compound  system  functional  result
an isolated pair of neutral Ge and Sr atoms  lowest electronic state found  scalar-relativistic r2SCAN  gap from the lowest to the next electron configuration found with the atoms 0.4 Å apart 0.58 eV; gap from the lowest to the next electron configuration found with the atoms 0.7 Å apart 0.26 eV; gap from the lowest to the next electron configuration found with the atoms 0.8 Å apart 0.39 eV; gap from the lowest to the next electron configuration found with the atoms 0.9 Å apart 0.87 eV; gap from the lowest to the next electron configuration found with the atoms 1.8 Å apart 0.87 eV; gap from the lowest to the next electron configuration found with the atoms 2 Å apart 0.18 eV
two-atom system of uncharged Cl and Se in free space  minimum-energy electronic state among those found  scalar-relativistic r2SCAN  gap from the lowest to the next electron configuration found with the atoms 0.2 Å apart 0.11 eV; gap from the lowest to the next electron configuration found with the atoms 0.3 Å apart 0.21 eV; gap from the lowest to the next electron configuration found with the atoms 0.35 Å apart 0.13 eV; gap from the lowest to the next electron configuration found with the atoms 0.45 Å apart 0.45 eV; gap from the lowest to the next electron configuration found with the atoms 0.5 Å apart 0.86 eV; gap from the lowest to the next electron configuration found with the atoms 0.6 Å apart 0.78 eV
an isolated pair of neutral Si and Pt atoms  lowest electronic state found  scalar-relativistic r2SCAN  gap from the lowest to the next electron configuration found with the atoms 1 Å apart 0.43 eV; gap from the lowest to the next electron configuration found with the atoms 1.1 Å apart 0.78 eV; gap from the lowest to the next electron configuration found with the atoms 1.2 Å apart 0.20 eV; gap from the lowest to the next electron configuration found with the atoms 1.3 Å apart 0.81 eV
an isolated pair of neutral Li and Br atoms  lowest electronic state found  scalar-relativistic r2SCAN  gap from the lowest to the next electron configuration found with the atoms 0.1 Å apart 0.16 eV; gap from the lowest to the next electron configuration found with the atoms 0.125 Å apart 0.04 eV; gap from the lowest to the next electron configuration found with the atoms 0.15 Å apart 0.28 eV; gap from the lowest to the next electron configuration found with the atoms 0.2 Å apart 0.51 eV; gap from the lowest to the next electron configuration found with the atoms 0.25 Å apart 0.54 eV; gap from the lowest to the next electron configuration found with the atoms 0.3 Å apart 0.59 eV
two-atom system of uncharged Sc and Lu in free space  minimum-energy electronic state among those found  scalar-relativistic r2SCAN  gap from the lowest to the next electron configuration found with the atoms 0.3 Å apart 0.56 eV; gap from the lowest to the next electron configuration found with the atoms 0.35 Å apart 0.14 eV; gap from the lowest to the next electron configuration found with the atoms 0.5 Å apart 0.97 eV; gap from the lowest to the next electron configuration found with the atoms 0.6 Å apart 0.81 eV; gap from the lowest to the next electron configuration found with the atoms 0.7 Å apart 0.83 eV; gap from the lowest to the next electron configuration found with the atoms 0.8 Å apart 0.37 eV
two-atom system of uncharged O and Ne in free space  minimum-energy electronic state among those found  scalar-relativistic r2SCAN  gap from the lowest to the next electron configuration found with the atoms 2.6 Å apart 0.05 eV
two-atom system of uncharged Cd and In in free space  minimum-energy electronic state among those found  scalar-relativistic r2SCAN  gap from the lowest to the next electron configuration found with the atoms 1.4 Å apart 0.64 eV; gap from the lowest to the next electron configuration found with the atoms 1.5 Å apart 0.24 eV; gap from the lowest to the next electron configuration found with the atoms 1.6 Å apart 0.08 eV; gap from the lowest to the next electron configuration found with the atoms 1.8 Å apart 0.57 eV; gap from the lowest to the next electron configuration found with the atoms 2 Å apart 0.97 eV; gap from the lowest to the next electron configuration found with the atoms 2.4 Å apart 0.92 eV
an isolated pair of neutral Xe and Bi atoms  lowest electronic state found  scalar-relativistic r2SCAN  gap from the lowest to the next electron configuration found with the atoms 0.7 Å apart 0.04 eV; gap from the lowest to the next electron configuration found with the atoms 0.8 Å apart 0.17 eV; gap from the lowest to the next electron configuration found with the atoms 0.9 Å apart 0.10 eV; gap from the lowest to the next electron configuration found with the atoms 1 Å apart 0.29 eV; gap from the lowest to the next electron configuration found with the atoms 2.6 Å apart 0.54 eV; gap from the lowest to the next electron configuration found with the atoms 2.8 Å apart 0.07 eV
two-atom system of uncharged As and Y in free space  minimum-energy electronic state among those found  scalar-relativistic r2SCAN  gap from the lowest to the next electron configuration found with the atoms 0.6 Å apart 0.30 eV; gap from the lowest to the next electron configuration found with the atoms 0.7 Å apart 0.83 eV; gap from the lowest to the next electron configuration found with the atoms 0.8 Å apart 0.78 eV; gap from the lowest to the next electron configuration found with the atoms 0.9 Å apart 0.73 eV; gap from the lowest to the next electron configuration found with the atoms 1 Å apart 0.66 eV; gap from the lowest to the next electron configuration found with the atoms 1.1 Å apart 0.09 eV
an isolated pair of neutral Zr and Sb atoms  lowest electronic state found  scalar-relativistic r2SCAN  gap from the lowest to the next electron configuration found with the atoms 0.35 Å apart 0.01 eV; gap from the lowest to the next electron configuration found with the atoms 0.4 Å apart 0.11 eV; gap from the lowest to the next electron configuration found with the atoms 0.45 Å apart 0.02 eV; gap from the lowest to the next electron configuration found with the atoms 0.5 Å apart 0.73 eV; gap from the lowest to the next electron configuration found with the atoms 0.6 Å apart 0.19 eV; gap from the lowest to the next electron configuration found with the atoms 0.7 Å apart 0.52 eV
an isolated pair of neutral F and Ti atoms  lowest electronic state found  scalar-relativistic r2SCAN  gap from the lowest to the next electron configuration found with the atoms 0.2 Å apart 0.88 eV; gap from the lowest to the next electron configuration found with the atoms 0.6 Å apart 0.78 eV; gap from the lowest to the next electron configuration found with the atoms 0.7 Å apart 0.67 eV; gap from the lowest to the next electron configuration found with the atoms 0.8 Å apart 0.75 eV; gap from the lowest to the next electron configuration found with the atoms 0.9 Å apart 0.72 eV; gap from the lowest to the next electron configuration found with the atoms 1 Å apart 0.24 eV
Nb–Nb pair (neutral atoms, isolated)  minimum-energy electronic state among those found  scalar-relativistic r2SCAN  gap from the lowest to the next electron configuration found with the atoms 0.4 Å apart 0.13 eV; gap from the lowest to the next electron configuration found with the atoms 0.45 Å apart 0.34 eV; gap from the lowest to the next electron configuration found with the atoms 0.5 Å apart 0.40 eV; gap from the lowest to the next electron configuration found with the atoms 1.5 Å apart 0.81 eV; gap from the lowest to the next electron configuration found with the atoms 1.6 Å apart 0.24 eV; gap from the lowest to the next electron configuration found with the atoms 2 Å apart 0.25 eV